According to r2SCAN, orthorhombic intermetallic Sc$_2$CuZn$_3$ in Pmm2, #25 (remark: metallic, and in good metals electrons carry most of the heat) has a Pugh's ductility index (B/G) of 1.70, a longitudinal speed of sound of 5.25 km s⁻¹, a shear wave velocity of 3.02 km s⁻¹, a Debye sound velocity v$_D$ of 3.35 km s⁻¹, a T$_D$ of 391 K and a theoretical minimum κ$_L$ of 0.96 W/m-K. According to r²SCAN+rVV10, monoclinic tin selenide Sn$_5$Se$_7$ in C2/m, #12 has a Pugh's ductility index (B/G) of 1.93, a longitudinal speed of sound of 3.18 km s⁻¹, a shear wave velocity of 1.76 km s⁻¹, a Debye sound velocity v$_D$ of 1.96 km s⁻¹, a T$_D$ of 195 K and a theoretical minimum κ$_L$ of 0.42 W/m-K. At the r2SCAN level, Zr4IrZn3 in Pmmm (remark: metallic, and in good metals electrons carry most of the heat) shows a Pugh's ductility index (B/G) of 3.11, a longitudinal speed of sound of 4.65 km s⁻¹, a shear wave velocity of 2.21 km s⁻¹, a Debye sound velocity v$_D$ of 2.48 km s⁻¹, a T$_D$ of 281 K and a theoretical minimum κ$_L$ of 0.73 W/m-K. At the r²SCAN+rVV10 level, monoclinic C$_{18}$H$_{19}$N in C2, #5 shows a Pugh's ductility index (B/G) of 2.35, a longitudinal speed of sound of 3.67 km s⁻¹, a shear wave velocity of 1.91 km s⁻¹, a Debye sound velocity v$_D$ of 2.14 km s⁻¹, a T$_D$ of 309 K and a theoretical minimum κ$_L$ of 0.98 W/m-K.